DFT results

## BF3 on non-crystalline Al2O3 with 7.2 F per nm², molecularly adsorbed at 0.90 per nm²
r²SCAN+rVV10 results
remark: one small patch, and a learned potential made the glass; the surface is metastable, as it has a lower form; a bond of the surface opens
minimum F-Al distance between adsorbate F and surface Al: 1.80 Å
minimum B-O distance between adsorbate B and surface O: 1.43 Å
maximum change in B–F bond length upon adsorption: 0.226 Å

## polar orthorhombic ZrO2 (space group 29) with cation-site La at 6.25% and compensating O vacancies on 1.56% of the O sublattice, zero external stress, one special quasi-random Zr30La2O63 cell, domain-wall-free switching with interchange of the spacer and polar layers
PBEsol results
remark: not checked against measurements
ferroelectric switching barrier: 34.1 meV per formula unit
energy offset of the reversed-polarization state from the starting state, without dopant migration: 25.1 meV per formula unit
half of the polarisation reversal 2P_s along the c-axis: 45.7 μC/cm2

## wurtzite-type GaN with iron substituted on 8.33% of the cation sites, σ = 0, single SQS configuration, Ga44Fe4N48
r²SCAN+rVV10 results
theoretical density: 6.043 g cm⁻³
effective frequency of polar phonons polarized perpendicular to c: 551 cm⁻¹
effective polar phonon frequency parallel to c: 527 cm⁻¹

## the gas-phase dissociative electron attachment e⁻ + Se(NMe2)(OH) → Se(OH) + NMe2⁻
B2GP-PLYP-D3(BJ)//ωB97X-D3(BJ) results
remark: not checked against measurements
thermodynamic energy threshold E_thr at 0 K: 1.79 eV

## gallium mononitride (GaN), (V_N + V_Ga) complex, total spin moment of 2 μB in the +2 charge state and 1 μB in the +1 charge state
HSE06 results
(2+/+) thermodynamic transition level above the valence band edge: 0.80 eV
(2+/+) thermodynamic transition level below the conduction band edge: 2.42 eV

## polar o-ZrO2 with 6.25% of the cations replaced by Ce, biaxially strained (+2%) (111) film, one Zr30Ce2O64 special quasi-random supercell, monodomain state, direction 1 the long axis and direction 3 the polar axis, with P measured from fluorite
r²SCAN+rVV10 results
clamped-ion e33: 0.64 C/m²
internal-strain contribution to the piezoelectric constant e33: -2.31 C/m²
frozen-ion elastic constant C33: 402 GPa

## amorphous oxide with a metal composition of In:Ga:Zn = 2:2:1, Ga atom (bonded to 5 O at 1.89 to 2.00 Å), defect-free, melt-quenched sample 4
LAK on r²SCAN geometries results
remark: such values missed their lab check; a learned potential made the glass
quadrupole interaction constant C_Q of the ⁷¹Ga nucleus: 21.8 MHz

## initially bare amorphous HfO2, after adsorbing 15.1 HCl per nm², 1.20 nm² cell
HSE06//r²SCAN+rVV10 results
remark: a rebuilt layer, which a real surface needn't reach; one patch of a glass that a learned potential made
vacuum level shift relative to the unmodified surface, referenced to the electrostatic potential deep in the slab: 1.15 eV

## wurtzite-type Al0.75Sc0.25N with lanthanum substituted on 4.17% of the cation sites, σ = 0, single SQS configuration, Al34Sc12La2N48
PBEsol results
remark: the same calculation in r2SCAN+rVV10 missed its lab check
εxx^∞ (x ⊥ c): 5.50
high-frequency dielectric constant parallel to the c axis: 5.69

## gaseous Ir(dmae)2⁻, anion of: bis(2-dimethylaminoethoxo)iridium
ωB97M-V//ωB97X-D3(BJ) results
remark: more diffuse functions might bind the anion more; the ion is at best metastable
ground-state multiplicity: 1

## Mo in Im-3m, under a constant hydrostatic pressure of 4 GPa
RPBE results
a-axis length: 3.159 Å
experiment: Mo (Im-3m) at ambient pressure: a = 3.15 Å

## isolated system of one neutral nitrogen atom and one neutral barium atom, lowest-energy state found, zero impact parameter, as a function of c.m. collision energy
scalar-relativistic Hartree-Fock results
remark: not checked against measurements
r_min at 3 eV: 1.633 Å
r_min at 10 eV: 1.388 Å
r_min at 30 eV: 1.171 Å
r_min at 100 eV: 0.926 Å
r_min at 300 eV: 0.686 Å
r_min at 1000 eV: 0.4615 Å

## an isolated pair of neutral Ga and Cd atoms, lowest electronic state found, classical scattering by the repulsive part of the potential, by centre-of-mass energy
scalar-relativistic r²SCAN results
remark: not checked against measurements
σm at 100 eV: 4.45 Å²
σm at 300 eV: 2.86 Å²
σm at 1000 eV: 1.55 Å²
σm at 3000 eV: 0.822 Å²

## thermal ALD of WSi2 on Si-terminated tetragonal WSi2(112) from WCl5, then SiH2I2, doses: 10 Pa for 2 s then 100 Pa for 10 s, with 5 s purges
a mean-field microkinetic model on r²SCAN+rVV10//rev-vdW-DF2 (worse than guessing on published processes) results
remark: this model missed its lab check; some by-products' volatility is assumed; saturation is unsure, as dense layers rebuild the surface; no growth of WSi2; that may be false, as this functional puts deposition too far uphill
net number of Si atoms deposited per unit area per cycle at 300 °C: 0.00 atoms/nm²
net number of W atoms deposited per unit area per cycle at 300 °C: 0.00 atoms/nm²
net number of Si atoms deposited per unit area per cycle at 400 °C: -0.12 atoms/nm²
net number of W atoms deposited per unit area per cycle at 400 °C: -0.057 atoms/nm²

## second transition state in the aqueous oxidation of the Si-Si bond of Si(SiH3)2(OH)-SiH3 (a cluster model of silicon) by HO2⁻, 1 further explicit water, etchant at 1 mol/L, multistep oxidation; at this point: Si-O forms, Si-Si breaks, O-O breaks and H transfer
B3LYP-D4/C-PCM results
remark: the vibrations don't confirm a saddle
Si–Si(leaving group) distance: 2.469 Å
unsigned wavenumber of the imaginary mode: 25 cm⁻¹

## amorphous In-Zn oxide (In:Zn = 1:3), Zn atom (bonded to 5 O; 3.44 Å from the defect) at an O vacancy holding one H (charge +1; as H on metal; the missing O was bonded to 1 In and 3 Zn; nearest metals In at 1.9 Å, Zn at 2.0 Å, Zn at 2.0 Å, Zn at 2.3 Å and Zn at 3.4 Å)
r²SCAN results
remark: not checked against measurements; a learned potential made the glass; includes a lasting rearrangement of the glass; without the cell's charged background, about 0.2 eV higher per unit of positive charge; with the core hole its sign may differ
initial-state contribution to the Zn 1s binding energy shift from the average over Zn atoms in the defect-free film: -0.06 eV
change in the atom's initial-state Zn 1s binding energy on introducing the defect: 0.03 eV

## gaseous AgCl(CNMe), name: chloro(methyl isocyanide)silver
r²SCAN-D4//ωB97X-D3(BJ) results
remark: not checked against measurements
vertical ionisation energy (VIE): 9.07 eV
adiabatic ionization energy: 9.09 eV
electron affinity E(optimized neutral) − E(optimized anion): 0.79 eV
vertical detachment energy of the anion: 1.84 eV

## freestanding (010)-oriented Hf0.5Zr0.5O2 thin film 4 cation layers thick, cut from the ferroelectric orthorhombic Pca2_1 phase, polarization along c, alternating Hf and Zr planes, 2 O per 27 Å² cell on each surface replaced by 2 F each
HSE06 on r²SCAN+rVV10 geometries results
remark: not checked against measurements
bulk energy of the parent phase with respect to monoclinic P21/c bulk: 66.5 meV per cation

## gaseous ZrF4(PH3), name: tetrafluoro(phosphine)zirconium
binary-encounter-Bethe (BEB) theory on Hartree-Fock orbitals with an ωB97M-V threshold results
remark: not checked against measurements; Hartree-Fock's electronic state may differ from DFT's
σ_max (total electron-impact ionization): 10.8 Å²
electron energy E_max at peak ionization cross section: 101 eV

## single Cu adatom on Al-substituted Co(0001) (Al in 1/4 of the top layer)
RPBE results
remark: the added element's arrangement is assumed
shortest distance to an Co atom at the most stable adsorption site: 2.44 Å
adatom z coordinate at its ground-state site, with the clean surface's topmost atom at z = 0: 1.64 Å
Bader charge q in the most favorable site: -0.01 e
abs(ms) of the adatom from Hirshfeld partitioning, lowest-energy adsorption site: 0.10 μB

## wolfram (W) in Im-3m, no. 229, freestanding 1.79 nm thick membrane with (110) surface orientation, made, number of atomic layers: 8, T: 300 K, transport axis: [001]
r²SCAN results
remark: not checked against measurements
ballistic conductance normalised to width: 24.7 G₀/nm
ballistic conductance per unit cross-sectional area: 1.07 ×10¹⁵ S/m²
(G_bal/A)/(G_bal/A)_bulk: 1.22
conductivity relative to bulk at the same constant relaxation time: 1.05

## polar orthorhombic (Pca21) ZrO2 with Zn on 3.12% of the cation sites and compensating vacancies on 1.56% of the O sites, (001) film at -2% biaxial strain, one quasi-random Zr31ZnO63 cell
r²SCAN+rVV10 results
Zn effective coordination number: 5.1
average bond distance of Zn to its bonded neighbors: 2.087 Å
Zr effective coordination number: 6.7
average bond distance of Zr to its bonded neighbors: 2.128 Å
O effective coordination number: 3.4
average bond distance of O to its bonded neighbors: 2.125 Å

## methylated amorphous SiO2 (a model of SiOCH), with 2.8 Si-CH3 and 1.4 OH per nm², reaction O-H* + SiH3(nBu) → O-SiH2(nBu)* + H2 (SiH3(nBu) = butylsilane), 1.45 nm² cell
r²SCAN+rVV10 results
remark: one patch of a glass that a learned potential made; the slab may have a lower form
H-H separation at the saddle point (bond formed in the reaction): 1.17 Å
Si–O separation at the saddle point for the bond that forms: 1.93 Å
dTS(O–H) of the bond cleaved in the reaction: 1.10 Å
dTS(Si–H) of the bond cleaved in the reaction: 1.70 Å
lower bound on the imaginary frequency of the transition state: 1020 cm⁻¹
zero-point vibrational energy (ZPVE) correction to the transition-state energy vs separated reactants: -0.06 eV

## gaseous Si(NMe2)2(OMe)⁺, singlet, cation of: bis(dimethylamido)(methoxo)silicon
ωB97X-D3(BJ) results
Hirshfeld charge on Si: 0.69 e
Hirshfeld group charge per coordinated dimethylamide: 0.15 e
charge on the MeO ligand from Hirshfeld population analysis: 0.01 e